DFT results

[HSE12s] Y5SnS4 [#87], (001) surface plane, 11.2-Å-thick slab: electron work function = 2.9 eV
[HISS+SOC] HfNiGe2 [#129], (100) surface plane, 5.7-Å-thick slab (remark: doubtful): electron work function = 4.5 eV
[r2SCAN] Ti2Ru3Sb2 [#160], (11-20) surface plane, 6.5-Å-thick slab: electron work function = 4.2 eV
[HSE06] PtPdIn [C2/m], (010) surface, 4.1 Å film: electron work function = 4.5 eV
[HSE06] VAgAl2 [#123], (110) surface plane, 9.7-Å-thick slab: electron work function = 4.5 eV
[PBEsol] Rh5Al [#123], (110) surface plane, 7.7-Å-thick slab: electron work function = 5.1 eV
[optB88-vdW] TiNbCAs [#187], (11-20) surface plane, 8.1-Å-thick slab: electron work function = 4.0 eV
[r2SCAN] LuNi, (010) film, approximately 8 Å thick, with Sc on the outermost Lu sites: electron work function = 3.7 eV
[PBEsol] YPdAs, (100) film, with a thickness of about 14 Å, orientation given in the ordered crystal's own axes: electron work function = 2.6 eV
[r2SCAN-L] Ir2Rh7 [P-31m], (11-20) surface, 9.3 Å film: electron work function = 4.9 eV
[HSE12s] Ti2Cr2C3 [C2/m], (110) surface, 11.3 Å film: electron work function = 2.8 eV
[LDA] ScZrPtPd, (110) film, approximately 9 Å thick, with Ni on the outermost Pd sites: electron work function = 3.3 eV
[PBEsol] TaNb6Co6 [#166], (10-11) surface plane, 8.4-Å-thick slab: electron work function = 4.2 eV
[r2SCAN] BaSr2Ga2Si2, (010) film, with a thickness of about 12 Å, orientation given in the ordered crystal's own axes: electron work function = 3.4 eV
[PBEsol] ScZn2Ga2 [#139], (100) surface plane, 3.9-Å-thick slab: electron work function = 4.2 eV
[BEEF-vdW] Co5Cu2 [#166], (11-20) surface plane, 6.2-Å-thick slab: electron work function = 4.6 eV
[LDA] ZrCoSi [#62], (001) surface plane, 10.6-Å-thick slab: electron work function = 3.7 eV
[HISS] Nb4B2SnGe [#187], (11-20) surface plane, 8.2-Å-thick slab: electron work function = 4.0 eV
[PBEsol] Ti5RhCo4 [#123], (110) surface plane, 8.3-Å-thick slab: electron work function = 4.2 eV
[r2SCAN] ZrAu3 [Pmmn], (100) surface, 12.0 Å film: electron work function = 4.6 eV
[r2SCAN] WB2 [R-3m], (11-20) surface, 9.0 Å film: electron work function = 5.0 eV
[HSE06] TiNbC [#160], (11-20) surface plane, 6.2-Å-thick slab: electron work function = 3.1 eV
[r2SCAN+rVV10] CaZnIn [#189], (10-10) surface plane, 18.8-Å-thick slab: electron work function = 3.1 eV
[HSE06] Ni5SnAs2, (001) film, with a thickness of about 11 Å, orientation given in the ordered crystal's own axes: electron work function = 5.2 eV